First-principles data

compound	case	method	remark	segregation energy from a substitutional site in bulk Mo (negative if bound) (most stable site) [eV]
Nb in the Mo Σ17 (530)[001] symmetric tilt GB (bcc)	1 solute atom per 0.87 nm²	PBEsol	the same calculation in r2SCAN missed its lab check	-0.17